| compound | system | method | remark | result |
|---|---|---|---|---|
| amorphous SiO2 bearing 4.1 OH groups per square nanometer | C atom (in C4H12NSi; bonded to N and 3 C) of the adsorbed product of the step O-H* + SiH2(NHtBu)2 → O-SiH2(NHtBu)* + tBuNH2, coverage 0.69 × 10¹⁴ cm⁻² | PBEsol ΔSCF on r2SCAN+rVV10 geometries | its lab check passed, but had no case like this; one small patch, and a learned potential made the glass; the surface is metastable, as it has a lower form; the product may have lower forms | core-level C 1s binding energy (from the vacuum level of the adsorbate-free surface, calibrated to one measured line) 291.65 eV |
| Ru(0001) slab with an ordered (2×2) overlayer of O adatoms in threefold hcp positions (¼ monolayer) | C atom (in C9H15Pt; bonded to 3 H and Pt; one of 3 alike) of the adsorbed product of the step Pt(MeCp)Me3 → C9H15Pt* + H* (Pt(MeCp)Me3 dissociates at a C-H bond of the ring's methyl), coverage 0.99 × 10¹⁴ cm⁻² | PBEsol ΔSCF on r2SCAN+rVV10 geometries | its lab check passed, but had no case like this; the product may have lower forms; a charge-transfer final state, so the main line may lie higher | core-level C 1s binding energy (from the Fermi level, calibrated to one measured line) 284.06 eV |